Calculated properties

tetragonal Ti₂Pt (space group I4/mmm) / r2SCAN / mass per unit volume 10.15 g/cc / E_hull (compound itself excluded from the hull) 52 meV atom⁻¹ / E_coh 5.76 eV per atom / DOS(EF) 0.52 per eV per atom
MgPt3O6 (space group Cmmm) / r2SCAN / mass per unit volume 10.46 g/cc / E_hull (compound itself excluded from the hull) -42 meV atom⁻¹ / E_coh 4.71 eV per atom
orthorhombic CaLaAlO₄ (space group Cmcm) / r2SCAN / mass per unit volume 5.30 g/cc / E_hull (compound itself excluded from the hull) 35 meV atom⁻¹ / E_coh 6.46 eV per atom
Si2(CN2)N2 (space group Aea2) / r2SCAN / mass per unit volume 2.23 g/cc / E_hull (compound itself excluded from the hull) 85 meV atom⁻¹ / E_coh 5.93 eV per atom
trigonal tin sesquisulfide (space group P-3m1) / optB86b-vdW / mass per unit volume 4.75 g/cc / E_hull (compound itself excluded from the hull) 51 meV atom⁻¹ / DOS(EF) 0.26 per eV per atom [measured: Sn2S3 (ottemannite, Pnma): density = 4.87 g/cm³ (synthetic)]
trigonal actinium(III) oxide (space group P-3m1) / r2SCAN / mass per unit volume 9.09 g/cc / E_hull (compound itself excluded from the hull) -464 meV atom⁻¹ / E_coh 6.71 eV per atom [measured: density = 9.19 g/cm³ (printed as specific gravity)]
HfTi2Sb (space group P42/mmc) / r2SCAN / mass per unit volume 8.54 g/cc / E_hull (compound itself excluded from the hull) 115 meV atom⁻¹ / E_coh 4.92 eV per atom / DOS(EF) 0.84 per eV per atom
orthorhombic Co₃Ni₁₃ (space group Amm2) / r2SCAN+rVV10 / mass per unit volume 9.34 g/cc / E_hull (compound itself excluded from the hull) 39 meV atom⁻¹ / E_coh 4.90 eV per atom / DOS(EF) 1.31 per eV per atom
hexagonal dysprosia / r2SCAN+rVV10 / mass per unit volume 9.31 g/cc / E_hull (compound itself excluded from the hull) 27 meV atom⁻¹ [measured: Dy2O3 (Ia-3): density = 8.16 g/cm³]
tetragonal In₂SbAs (space group I-42d) / r2SCAN+rVV10 / mass per unit volume 5.66 g/cc / E_hull (compound itself excluded from the hull) 9 meV atom⁻¹ / E_coh 3.06 eV per atom
tetragonal tantalum arsenide (space group I4₁md) / r2SCAN / mass per unit volume 12.25 g/cc / E_hull (compound itself excluded from the hull) -54 meV atom⁻¹ / E_coh 6.05 eV per atom / DOS(EF) 0.05 per eV per atom
VAu5 (space group C2/m) / r2SCAN / mass per unit volume 16.68 g/cc / E_hull (compound itself excluded from the hull) 44 meV atom⁻¹ / E_coh 3.68 eV per atom / DOS(EF) 0.40 per eV per atom
rhombohedral Pt₃Au₂ (space group R-3m) / r2SCAN / mass per unit volume 20.15 g/cc / E_hull (compound itself excluded from the hull) 28 meV atom⁻¹ / E_coh 4.72 eV per atom / DOS(EF) 0.88 per eV per atom
orthorhombic RaVSe₃ (space group Cmc2₁) / r2SCAN / mass per unit volume 6.23 g/cc / E_hull (compound itself excluded from the hull) -6 meV atom⁻¹ / E_coh 4.20 eV per atom
hexagonal CaPd₂Ga (space group P6₃/mmc) / r2SCAN / mass per unit volume 6.95 g/cc / E_hull (compound itself excluded from the hull) 52 meV atom⁻¹ / E_coh 4.04 eV per atom / DOS(EF) 0.39 per eV per atom
orthorhombic HfPd (space group Cmcm) / r2SCAN / mass per unit volume 12.80 g/cc / E_hull (compound itself excluded from the hull) -8 meV atom⁻¹ / E_coh 5.92 eV per atom / DOS(EF) 0.57 per eV per atom
monoclinic Li₂Sn₂Se₃ (space group C2/m) / r2SCAN+rVV10 / mass per unit volume 4.86 g/cc / E_hull (compound itself excluded from the hull) 54 meV atom⁻¹ / E_coh 3.44 eV per atom
In2V2O7 (space group Fd-3m) / r2SCAN+U / mass per unit volume 6.18 g/cc / E_hull (compound itself excluded from the hull) 69 meV atom⁻¹
BaOs4Sb12 (space group Im-3) / r2SCAN / mass per unit volume 9.41 g/cc / E_hull (compound itself excluded from the hull) -26 meV atom⁻¹ / E_coh 4.03 eV per atom / DOS(EF) 0.76 per eV per atom
tetragonal NiPdGe (space group P4/nmm) / r2SCAN / mass per unit volume 9.75 g/cc / E_hull (compound itself excluded from the hull) -45 meV atom⁻¹ / E_coh 4.65 eV per atom / DOS(EF) 0.15 per eV per atom [measured: density = 9.74 g/cm³ (PbFCl type, X-ray density, X-ray diffraction)]
zircon-type holmium orthoarsenate / r2SCAN+rVV10 / mass per unit volume 6.59 g/cc / E_hull (compound itself excluded from the hull) 8 meV atom⁻¹
cubic Ca₈Ni (space group Fm-3m) / r2SCAN / mass per unit volume 1.81 g/cc / E_hull (compound itself excluded from the hull) 14 meV atom⁻¹ / E_coh 2.39 eV per atom / DOS(EF) 0.93 per eV per atom
rhombohedral Ir₃Au (space group R-3m) / r2SCAN / mass per unit volume 21.46 g/cc / E_hull (compound itself excluded from the hull) 175 meV atom⁻¹ / E_coh 6.02 eV per atom / DOS(EF) 0.87 per eV per atom
cubic Sc₂Rh₆B (space group Fm-3m) / r2SCAN / mass per unit volume 9.44 g/cc / E_hull (compound itself excluded from the hull) -76 meV atom⁻¹ / E_coh 6.00 eV per atom / DOS(EF) 0.59 per eV per atom